DFT results

Q: What does r2SCAN+rVV10 give for perovskite SrTiO3 with 4 Ba for Sr in 8 formula units (one quasi-random cell, (110) film clamped to the lattice of SrRuO3, space group Ama2) (remark: not checked against measurements; functionals give different space groups; for one orientation of the dopants)?
A: The effective coordination number of Ba is 11.9, the maximum displacement d_max of Ba from its ideal site is 0.07 angstrom, the average distance from Ti to its bonded neighbors is 1.951 angstrom, the shortest bond distance involving titanium is 1.867 angstrom, the effective coordination number of Ti is 5.7 and the maximum displacement d_max of Ti from its ideal site is 0.14 angstrom.